First-principles data

| compound | space group | theory | computed mismatch between 2.3 eV and the gap by G0W0 with spin-orbit coupling [eV] |
|---|---|---|---|
| SbSBr | Pnma | derived from G0W0 from r2SCAN (with r2SCAN's spin-orbit coupling added) | 0.25 |
| lead sesquioxide | R3̄ | derived from G0W0 from r2SCAN (with r2SCAN's spin-orbit coupling added) | 0.46 |